Calculated properties

According to TASK, a V_O–2H complex near the o-Hf<sub>0.5</sub>Zr<sub>0.5</sub>O<sub>2</sub>(100)/a-SiO<sub>2</sub> interface (at a depth of 5.7 Å in amorphous SiO<sub>2</sub> from interface 1) (remark: one site in one model; one charge is only metastable; the passivant doesn't stay bonded at the defect; includes a wider rearrangement of the stack; the same calculation in HSE06 missed its lab check) has a thermodynamic transition level (+4/+2) with respect to the valence band maximum of orthorhombic Hf<sub>0.5</sub>Zr<sub>0.5</sub>O<sub>2</sub> of -0.06 eV and a thermodynamic transition level (+3/+2) with respect to the valence band maximum of orthorhombic Hf<sub>0.5</sub>Zr<sub>0.5</sub>O<sub>2</sub> of -1.18 eV.

At the HSE06 level, a near-interface Ga dangling bond backed by three N, Si<sub>3</sub>N<sub>4</sub> on the polar faces of GaN (0.6 Å into the GaN from interface 1, the Ga face, (0001), of GaN against Si3N4, total charge 0, reaction: Ga• + H2 → Ga-H + H) (remark: one path at one site in one model; not checked against measurements) shows a reaction energy from isolated reactants to isolated products of 1.21 eV.

At the r2SCAN level, SnO2 (P42/mnm) with As on 2.08% of the Sn sites (5.7×10²⁰ cm⁻³) (periodic array of neutral dopants, at the undoped r2SCAN lattice) (remark: not checked against measurements) shows a mean normal strain (ε<sub>xx</sub> + ε<sub>yy</sub> + ε<sub>zz</sub>)/3 on freeing the cell of -0.051 %, a c-axis lattice strain upon cell relaxation of -0.061 %, a lattice strain perpendicular to the c axis upon cell relaxation of -0.046 %, a ratio of linear lattice strain to dopant concentration, ε/N of -0.89 Å^3 and a theoretical strain-induced band-gap shift (dopant lattice strain only) of 0.018 eV.

At the r2SCAN level, an O atom (bonded to 3 Ga; 3.68 Å from the defect) at interstitial H (charge -1; as H on metal; nearest metals Ga at 1.6 Å, Ga at 2.5 Å, Ga at 3.0 Å, Ga at 3.2 Å and Ga at 3.3 Å) in amorphous-phase Ga<sub>2</sub>O<sub>3</sub> (remark: such values missed their lab check; a learned potential made the glass; usually not the lowest form at this charge; includes a lasting rearrangement of the glass) shows a ¹⁷O quadrupolar coupling constant C_Q of 4.14 MHz and an electric field gradient asymmetry parameter of 0.22.

At the ωB97X-D3(BJ) level, gaseous Sb(NCO)3⁺ (doublet, cation of: tris(isocyanato)antimony) shows a distance from the antimony centre to a ligand nitrogen atom of 1.945 Å, a minimum N-Sb-N angle of 101 ° and a widest N–Sb–N angle of 102 °.

According to ωB97M-V/SMD//B3LYP-D4, the cleavage of the Si–Si bond in the Si cluster model Si(SiH<sub>3</sub>)F<sub>2</sub>-SiH<sub>3</sub> by aqueous F⁻ (associative attack at 1 molar etchant, with 2 more water molecules included explicitly) (remark: this method missed its lab check) has an electronic energy change on forming the reactant complex from the isolated reactants of -36.6 kJ mol⁻¹, an electronic energy of the Si–F bond-forming first transition state with respect to the separated reactants of -31.2 kJ mol⁻¹, an electronic energy of INT1 (adduct) relative to the isolated reactants of -88.7 kJ mol⁻¹, an electronic energy of the second transition state relative to the separated reactants (Si-O forms and Si-Si breaks) of -28.2 kJ/mol, an E<sub>elec</sub> rel. to isolated reactants (2nd intermediate, bond broken, new group on centre) of -34.7 kJ mol⁻¹ and a TS3 electronic energy relative to the sum of the isolated reactant energies (2-fold H transfer) of -23.3 kJ mol⁻¹.

According to r2SCAN, an O vacancy (charge 0) in amorphous phase of In-Ga-Zn-O with 5:1:6 cation stoichiometry (remark: not checked against measurements; a learned potential made the glass; with the core hole its sign may differ; some sites may ionize in a larger cell; some sites include a lasting rearrangement of the glass) has a site-averaged initial-state chemical shift of the O 1s binding energy (mean for neighbouring O atoms up to 4 Å from the defect, relative to their own defect-free values, 26 defect sites) of 0.01 eV, an initial-state O 1s binding energy shift (averaged over O atoms within 4 Å of the defect, relative to the same atoms in the defect-free structure, minimum of 26 sites) of -0.35 eV, a ΔBE(O 1s) (initial state, with defect minus without for the same atoms, mean over O at r ≤ 4 Å from the defect, max over 26 sites) of 0.30 eV and a 1σ of ΔE<sub>B</sub>(O 1s, initial state) over 26 sites, each averaged over O within 4 Å of the defect, referenced to those atoms without the defect of 0.12 eV.

At the r2SCAN+rVV10 on r2SCAN geometries level, cleavage through a sheet of P on Ir sites in the (111) plane of iridium [#225] (1 P per 4 primitive in-plane unit cells (planar density 3.91 × 10¹⁴ cm⁻²), electrically neutral cell, fracture plane between layers initially 2.22 Å apart) (remark: the same calculation in r2SCAN missed its lab check) shows a change in relaxed cleavage energy per phosphorus atom (energy of segregation from the crystal to the cleaved surface, negative means embrittlement) of -1.50 eV and a relative change in relaxed work of separation with respect to the pure crystal of -15.9 %.

According to PBEsol ΔSCF on r2SCAN+rVV10 geometries, an F atom (bonded to N; one of 3 alike) of intact adsorbed NF3 on HfO<sub>2</sub>(-111) (monoclinic, clean surface) (θ = 0.76 nm⁻²) (remark: not checked against measurements; at best metastable, as a reacted form is lower; less sure, as electrons probably drifted into a level that the hole pulls down) has a F 1s binding energy shift relative to F bonded to N in gas-phase NF<sub>3</sub> of -1.00 eV.

At the r2SCAN+rVV10 level, Tb:HfO<sub>2</sub> in the antipolar Pbca phase, 6.25 cation% Tb, with compensating V_O on 1.56% of O sites (fully relaxed, single Hf<sub>30</sub>Tb<sub>2</sub>O<sub>63</sub> SQS) shows a volume per cation of 33.38 Å^3.

At the RPBE on r2SCAN geometries level, Pt on B's site in HfB2 [P6/mmm] (rich limits set by the pure elements or spontaneous vacancies, ignoring other compounds) (remark: not checked against measurements; may not be converged with the cell's size) shows a solution energy of Pt under Hf-rich conditions, relative to bulk Pt of 2.31 eV and a solution energy of Pt under B-rich conditions, relative to bulk Pt of 3.78 eV.

At the optB86b-vdW on r2SCAN geometries level, Ge substituting for N in Ti<sub>2</sub>CN [#141] (chemically ordered alloy) (remark: not checked against measurements) shows an E<sub>sol</sub>(Ge) vs. bulk Ge and N<sub>2</sub> of 6.36 eV.

At the r2SCAN-D4/SMD//B3LYP-D4 level, the Si-O bond-breaking step in wet etching of Ti silicate by aqueous OH⁻ (cluster model SiF<sub>3</sub>-OTi(OH)<sub>3</sub>) (associative attack at 1 molar etchant, with 3 more water molecules included explicitly) (remark: this method missed its lab check; the metal has fewer neighbors than in many solids, so may react far more easily than its film; the metal may hold too few waters; forms with a further bridge, which can be much lower, were left out) shows a Gibbs free energy barrier at 25 °C (largest rise from the reactants or any preceding minimum) of 60.8 kJ mol⁻¹ and a log10 of the reaction rate per bond in 1/s from the Eyring equation at 25 °C with 1 M etchant of 2.1.

According to r2SCAN, a Ga atom (bonded to 4 O; 2.64 Å from the defect) at interstitial H (charge -1; as a hydroxyl; nearest metals Zn at 2.3 Å, Zn at 2.4 Å, Ga at 2.6 Å, Zn at 2.8 Å and Ga at 3.1 Å) in amorphous phase of In-Ga-Zn-O with 1:2:1 cation stoichiometry (remark: not checked against measurements; a learned potential made the glass; metals trap two of the electrons, and in HSE06 such forms are almost never as stable as charge +1; without the cell's charged background, about 0.2 eV higher per unit of positive charge; with the core hole its sign may differ) has an initial-state Ga 1s core-level shift (CLS) from the mean Ga binding energy in the defect-free film of 0.11 eV and a Ga 1s BE shift (initial state only, same atom, defective minus pristine) of -0.03 eV.

At the LAK on r2SCAN geometries level, an O atom (bonded to 1 In, 1 Ga and 1 Zn; 3.20 Å from the defect) at interstitial H (charge +1; as a hydroxyl; nearest metals Ga at 2.3 Å, Zn at 2.5 Å, Ga at 2.7 Å, In at 2.7 Å and Ga at 3.0 Å) in amorphous phase of In-Ga-Zn-O with 3:2:1 cation stoichiometry (remark: such values missed their lab check; a learned potential made the glass) shows a ¹⁷O quadrupolar coupling constant C_Q of 4.57 MHz.

According to harmonic transition-state theory on rev-vdW-DF2, the reaction AlHI* → AlH* + I* on Al-terminated Ni2Al3(10-11) (remark: this method missed its lab check on barriers; the saddle has no imaginary mode on a rigid slab) has a log10 of the forward rate coefficient in s⁻¹ at 200 °C of 10.5, a log10 of the forward rate coefficient in s⁻¹ at 300 °C of 10.8, a log10 of the forward rate coefficient in s⁻¹ at 400 °C of 11.0 and a log₁₀(k_−1/s⁻¹), reverse step, per site with θ = 1 for each reacting adsorbate, T = 300 °C of 6.4.